{"formula": "VS2", "sg": "P-3m1", "case": "sheet, 3 layers", "xc": "PBE+D3(BJ)", "E_vac − EF [eV]": 5.50}